Calculated properties

[rev-vdW-DF2 on r²SCAN+rVV10 geometries] glassy Si2N2O, reaction Si-O + CH3OH → Si-OCH3 + H-O of one molecule with one Si-O bond, averaged over 3 representative bonds (remark: the same calculation in r2SCAN+rVV10 missed its lab check on reaction energies; a learned potential made the glass; at some sites the attacked bond doesn't fully break): reaction energy (from the free gas and the empty glass, negative if favourable) = 2.34 eV
[r²SCAN+rVV10//rev-vdW-DF2] TaI2(ads) → TaI(ads) + I(ads) on Al3Ta(110) (Al termination, Al precoverage 17.2 nm⁻²), slab cell with a surface area of 1.4 nm² (remark: this method puts whole depositions too far uphill; the surface itself rearranges; an adsorbed state may be short-lived; the products may have a lower form, or attract): reaction energy (each species adsorbed separately) = 0.36 eV
[rev-vdW-DF2//r²SCAN+rVV10] Si0.5Ge0.5(100)-(2×1), with one H on each dimer atom, etch step (*Ge)2(*SiH)Ge• + Br2(g) → (*Ge)2(*SiH)GeBr + Br(g) (the dangling bond taking Br from Br2), 1.22 nm² cell (remark: not checked against measurements; one random arrangement of the alloy; other bonds change too; without the halogen atom's spin-orbit coupling): reaction energy (from the separated reactants to the separated products) = -0.91 eV
[rev-vdW-DF2] reaction HfHCp(NH)Cl* → HfHCpCl* + NH* on Hf/N-terminated HfN(100) (remark: this method puts whole depositions too far uphill): reaction energy (each species adsorbed separately) = 1.43 eV
[rev-vdW-DF2] the reaction CN* → C* + N* on Ir(211) precovered with 3.7 CHC per nm², 1.09 nm² cell (remark: not checked against measurements; the search may have missed a lower arrangement of the layer): reaction energy (each species adsorbed separately) = 0.58 eV
[RPBE//rev-vdW-DF2] surface reaction CCHCH2CHCCHCH2CO(ads) + O(ads) → CCHCH2CHCCHCHCO(ads) + OH(ads) on Pt(111) (remark: not checked against measurements): reaction energy (each species adsorbed separately) = -0.14 eV
[rev-vdW-DF2//r²SCAN+rVV10] Ta(110) with a terrace F coverage of 7.3 nm⁻², etch step *TaOF + *F → TaOF2(g) (the Ta is an adatom, and takes F from the terrace), 1.23 nm² slab cell (remark: not checked against measurements; its electronic state is in doubt): reaction energy (to the adsorbed products, before desorption) = 0.22 eV
[optB88-vdW//rev-vdW-DF2] the reaction SiH4* → SiH3* + H* on Si-terminated NbSi2(10-12) precovered with 7.8 CH3 per nm², 1.53 nm² cell (remark: not checked against measurements; the surface itself rearranges; the layer rearranges into a higher form than its reference, and a lower one may exist; may include a further rebuilding of the surface): reaction energy (each species adsorbed separately) = -0.68 eV
[optB88-vdW//rev-vdW-DF2] the reaction Hf(CH3)* → Hf(CH2)* + H* on Si-terminated HfSi(210) (axes b < c < a) (remark: this method puts whole depositions too far uphill): reaction energy (each species adsorbed separately) = 0.51 eV
[HSE06-D3(BJ)//r²SCAN+rVV10 with a CCSD(T) cluster correction] β-Si3N4(10-10) with 4.5 NH2 and 4.5 NH per nm², etch step (*N)3Si(NH2) + HF(g) + HF(g) → (*N)3SiF + HF(g) + NH3(g) (HF replacing NH2, with a second HF as the proton's relay), 1.32 nm² cell (remark: not checked against measurements): reaction energy (from the separated reactants to the separated products) = -1.05 eV, reaction energy (from the separated reactants to the adsorbed products, before desorption) = -1.78 eV, desorption energy of both gaseous products = 0.74 eV
[RPBE//r²SCAN+rVV10] α-cristobalite SiO2(101) surface with 4.9 single silanol groups/nm², reaction O-Y(MeCp)2* + H2O → O-Y(MeCp)(OH)* + MeCpH (co-reactant's ligand exchange; following O-H* + Y(MeCp)3 → O-Y(MeCp)2* + MeCpH; the grafted Y is bonded to one O and one OH of the surface), A_cell = 1.63 nm² (remark: not checked against measurements): reaction energy (from the separated reactants to the separated products) = -0.03 eV, reaction energy (from the separated reactants to the separated products, at the best site found) = -1.05 eV, reaction energy (from the separated reactants to the adsorbed products, before desorption) = -0.26 eV, desorption energy of the gaseous product = 0.23 eV
[rev-vdW-DF2] HCOOH* → CHOH* + O* on Mo(321) precovered with 9.0 CO/nm², slab cell with a surface area of 1.11 nm² (remark: not checked against measurements; the surface itself rearranges; the layer rearranges into a higher form than its reference, and a lower one may exist; the layer has a lower arrangement that the search missed; the search may have missed a lower arrangement of the layer): reaction energy (each species adsorbed separately) = -0.80 eV
[rev-vdW-DF2] loss of one N atom from adsorbed N2O to the Rh(111) surface, leaving NO* and N*, at a chlorine precoverage of 6.0 atoms per nm², slab cell with a surface area of 1.01 nm² (remark: not checked against measurements): reaction energy (each species adsorbed separately) = -0.99 eV
[rev-vdW-DF2] dissociation of adsorbed AlHCl into AlCl* and H* on Al-terminated Ni2Al3(10-11) (remark: this method puts whole depositions too far uphill): reaction energy (each species adsorbed separately) = -0.21 eV
[r²SCAN+rVV10//rev-vdW-DF2] elementary step Cu(CF3C(O)CC(CF3)O)* → Cu* + CF3C(O)CC(CF3)O* on θ-CuAl2(101) with Al/Cu termination (remark: this method puts whole depositions too far uphill): reaction energy (each species adsorbed separately) = -0.25 eV
[r²SCAN+rVV10//rev-vdW-DF2] CH3* → CH2* + H* step on Al-terminated D0₂₃-ZrAl3(110) (remark: not checked against measurements): reaction energy (each species adsorbed separately) = -0.21 eV
[rev-vdW-DF2] reaction Si3H8* + Cl* → SiH3SiH2SiH2* + HCl* on Si-terminated PtSi(011) (axes b < a < c) precovered with 6.3 Cl per nm², slab cell with a surface area of 1.58 nm² (remark: not checked against measurements; the layer rearranges into a higher form than its reference, and a lower one may exist): reaction energy (each species adsorbed separately) = 0.21 eV
[optB88-vdW//rev-vdW-DF2] the reaction Mo(cyclo[CCHCHCHCHCH])* → Mo* + cyclo[CCHCHCHCHCH]* on Si-terminated Mo5Si3(110) (remark: this method puts whole depositions too far uphill): reaction energy (each species adsorbed separately) = 1.28 eV
[RPBE//rev-vdW-DF2] formation of Ta(CH3O)4* and an adsorbed nitrogen atom from Ta(CH3O)4N* on nitrogen-terminated ε-TaN(10-11) (remark: this method puts whole depositions too far uphill): reaction energy (each species adsorbed separately) = -0.05 eV
[rev-vdW-DF2] reaction SiH* → H* + Si* on Si-terminated Mo3Si(110) precovered with 8.9 C per nm², slab cell with a surface area of 1.35 nm² (remark: not checked against measurements; the surface itself rearranges; the layer rearranges into a higher form than its reference, and a lower one may exist; an adsorbed atom has sunk below the surface; an adsorbed state may be short-lived; may include a further rebuilding of the surface): reaction energy (each species adsorbed separately) = -0.35 eV
[optB88-vdW//rev-vdW-DF2] dissociation of adsorbed CHCHCCHCH into CHCHCCHC* and H* on Al-terminated NiAl(100) (remark: not checked against measurements): reaction energy (each species adsorbed separately) = 0.89 eV
[PBE0-D3(BJ) on r²SCAN+rVV10 geometries] glassy Zr2Al2O7, reaction Al-O + HCl → Al-Cl + H-O of one molecule with one Al-O bond, breaking one 1.83 Å bond picked to give a low-energy product, where the target Al has 5 bonds to O and the outgoing O has 2 to Al and 1 to Zr, the breaking one meeting the others at 111° and 127° (remark: the same calculation in r2SCAN+rVV10 missed its lab check on reaction energies; a learned potential made the glass; other bonds change too; the search is unsure in glasses with a metal; the molecule splits at another bond first; the attacked bond doesn't fully break): reaction energy (from the free gas and the empty glass, negative if favourable) = -0.32 eV
[r²SCAN+rVV10//rev-vdW-DF2] reaction Ru(PhEt)(chd)* + O* → Ru(cyclo[CH2CHCHCHCHCH])(PhEt)* + OH* on Ru(10-11), PhEt: ethylbenzene, chd: 1,3-cyclohexadiene (remark: this method puts whole depositions too far uphill; an adsorbed state has a lower form, perhaps behind a barrier; an adsorbate's ring lies on the surface, and has nearly left its metal): reaction energy (each species adsorbed separately) = -3.19 eV
[r²SCAN+rVV10//rev-vdW-DF2] reaction SiHC(CH3)(NCH3)2* → Me-amd* + SiH* on Ni/Si-terminated NiSi(010) (axes b < a < c), Me-amd: N,N'-dimethylacetamidinate (remark: not checked against measurements): reaction energy (each species adsorbed separately) = -1.10 eV